Calculated properties

compound, case, theory, shortest Ti-Mo distance from the solute [Å], Bader charge of the Ti solute [e], Voronoi atomic volume of segregated Ti [Å³]
Ti at the Σ5 (001) twist GB in bcc Mo, "optimal segregation site, A = 0.99 nm² per solute atom", DFT-r2SCAN, 2.69, 1.23, 17.6